{"compound": "Mg2InSbO6", "space_group": "R3", "system": "pair: In Mg", "method": "PET-MAD scaled to r²SCAN, in a cluster expansion on structures that the potential relaxed and DFT didn't", "order–disorder transition temperature from an MLIP-based cluster expansion scaled to DFT [K]": 1000, "DFT-scaled temperature for complete loss of chemical long-range order from an MLIP cluster expansion (CE) [K]": 1690, "antisite fraction at 1000 K (MLIP cluster expansion scaled to DFT) [%]": 26.6, "ordering energy from an MLIP-based cluster expansion, scaled to DFT [meV atom⁻¹]": 20}
{"compound": "Pd8CuSb2", "space_group": "Immm", "system": "pair: Cu Pd", "method": "PET-MAD scaled to r²SCAN, in a cluster expansion on structures that the potential relaxed and DFT didn't", "order–disorder transition temperature from an MLIP-based cluster expansion scaled to DFT [K]": 1730, "antisite fraction at 1000 K (MLIP cluster expansion scaled to DFT) [%]": 12.1, "ordering energy from an MLIP-based cluster expansion, scaled to DFT [meV atom⁻¹]": 50}